{"compound": "C at an interstitial position in the asymmetric Σ33 interface between (-2 -13 5)- and (-3 -3 2)-faced bcc Mo grains, 33.6° misorientation", "system": "position 1 in the MLIP stability order of 76 sites (most stable = 1), coverage of 0.72 solute atoms per nm²", "method": "r²SCAN + Landauer transport", "remark": "this method missed its lab check on pure metals' clean boundaries", "Δγ_GB (specific resistance change from the clean GB) [fΩ m²]": 0.042, "specific resistance [fΩ m²]": 0.880, "1 − T̄ for electrons incident from the (-2 -13 5) grain (T̄ = mean transmission probability) [%]": 52.0, "1 − T̄ for electrons incident from the (-3 -3 2) grain (T̄ = mean transmission probability) [%]": 51.3, "areal Landauer conductance [×10¹⁵ S/m²]": 0.5871}
{"compound": "O at the (221)[1-10] Σ9 STGB of fcc Rh", "system": "interstitial solute, areal density 2.31 nm⁻²", "method": "LAK + Landauer transport", "remark": "the same calculation in r2SCAN missed its lab check on pure metals' clean boundaries; may not be converged", "Δγ_GB (specific resistance change from the clean GB) [fΩ m²]": 0.055, "specific resistance [fΩ m²]": 0.452, "average reflection probability R [%]": 50.7, "areal Landauer conductance [×10¹⁵ S/m²]": 1.122}
{"compound": "Ta-doped (10-11)[1-210] symmetric tilt grain boundary in hcp Ru", "system": "substitutional (Ru replaced), solute loading 2.53 atoms per nm²", "method": "r²SCAN + Landauer transport", "remark": "this method missed its lab check on pure metals' clean boundaries; may not be converged", "Δγ_GB (specific resistance change from the clean GB) [fΩ m²]": 0.122, "specific resistance [fΩ m²]": 0.406, "average reflection probability R [%]": 39.8, "areal Landauer conductance [×10¹⁵ S/m²]": 0.9791}
{"compound": "Σ11 (113)[1-10] symmetric tilt grain boundary of CaF2-structured CoSi2 with substitutional Mn on Si sites", "system": "solute coverage 2.13 atoms/nm²", "method": "PBEsol + Landauer transport", "remark": "the same calculation in r2SCAN missed its lab check on pure metals' clean boundaries; what a magnetic solute adds depends strongly on the functional; may not be converged", "Δγ_GB (specific resistance change from the clean GB) [fΩ m²]": -0.41, "specific resistance [fΩ m²]": 1.46, "average reflection probability R [%]": 54.2, "areal Landauer conductance [×10¹⁵ S/m²]": 0.3706}
{"compound": "interstitially B-doped Σ5 (310)[001] symmetric tilt GB in CsCl-type RuAl", "system": "solute coverage 3.55 atoms/nm²", "method": "r²SCAN + Landauer transport", "remark": "this method missed its lab check on pure metals' clean boundaries; the solute changed the boundary's structure; may not be converged", "Δγ_GB (specific resistance change from the clean GB) [fΩ m²]": -0.33, "specific resistance [fΩ m²]": 2.06, "average reflection probability R [%]": 72.9, "areal Landauer conductance [×10¹⁵ S/m²]": 0.3538}
{"compound": "Cu at the Σ11 (113)[1-10] symmetric tilt grain boundary in fcc Ir", "system": "substituting for Ir, 8.16 solute atoms per nm²", "method": "LAK + Landauer transport", "remark": "the same calculation in r2SCAN missed its lab check on pure metals' clean boundaries; may not be converged", "Δγ_GB (specific resistance change from the clean GB) [fΩ m²]": 0.268, "specific resistance [fΩ m²]": 0.566, "average reflection probability R [%]": 53.1, "areal Landauer conductance [×10¹⁵ S/m²]": 0.9388}
{"compound": "F at the Σ11 (113)[1-10] symmetric tilt grain boundary in fcc Cu", "system": "substituting for Cu, 4.72 solute atoms per nm²", "method": "LAK + Landauer transport", "remark": "the same calculation in r2SCAN missed its lab check on pure metals' clean boundaries; may not be converged", "Δγ_GB (specific resistance change from the clean GB) [fΩ m²]": 0.5, "specific resistance [fΩ m²]": 0.567, "average reflection probability R [%]": 39.1, "areal Landauer conductance [×10¹⁵ S/m²]": 0.6892}
{"compound": "Si_Al at the Σ7 (321)[-111] STGB in CsCl-type NiAl", "system": "solute coverage 3.26 atoms/nm²", "method": "PBEsol + Landauer transport", "remark": "the same calculation in r2SCAN missed its lab check on pure metals' clean boundaries; may not be converged", "Δγ_GB (specific resistance change from the clean GB) [fΩ m²]": 0.072, "specific resistance [fΩ m²]": 0.781, "average reflection probability R [%]": 45.1, "areal Landauer conductance [×10¹⁵ S/m²]": 0.5768}